Simulation summary

compound; symmetry; method; remark; ΔEf [eV/atom]
SrPdCu2; R-3m; DFT (PBEsol); -; -0.21
Hg3NI3; Pm, no. 6; PET-OMat-S (machine-learned potential); -; 0.07
Cd4SeSPo2; I-4; rSCAN; -; -0.54
BiTaCs2O6; Fm-3m, no. 225; DFT-LDA; doubtful: it includes the strain energy of another functional's geometry; -2.06
PtZr2; Immm, no. 71; MS-PBEl; doubtful: it includes the strain energy of another functional's geometry; -0.77
Sn4S3Se; C2/m, no. 12; r2SCAN meta-GGA; -; -0.41
BaNiCuSi; P-6m2; r2SCAN meta-GGA; -; -0.36
Ta2Mo2C3; C2/m, no. 12; r2SCAN meta-GGA; -; -0.45